Simulation summary

At the r2SCAN level, orthorhombic TaCuZnGa (Pmmm) shows a reflectance (450 nm) of 47 %, a reflectance (550 nm) of 41 %, a reflectance (633 nm) of 40 % and a reflectance (650 nm) of 40 %.
At the r2SCAN level, Ca2Zn4AlSi3 (P-4m2) shows a reflectance (450 nm) of 58 %, a reflectance (550 nm) of 50 %, a reflectance (633 nm) of 46 % and a reflectance (650 nm) of 46 %.
According to r2SCAN, Ni4IrGa5 (P4/mmm) has a reflectance (450 nm) of 44 %, a reflectance (550 nm) of 42 %, a reflectance (633 nm) of 46 % and a reflectance (650 nm) of 48 %.
According to r2SCAN, monoclinic Ti<sub>3</sub>Nb<sub>2</sub>C<sub>4</sub> (C2/m) has a reflectance (450 nm) of 47 %, a reflectance (550 nm) of 51 %, a reflectance (633 nm) of 50 % and a reflectance (650 nm) of 50 %.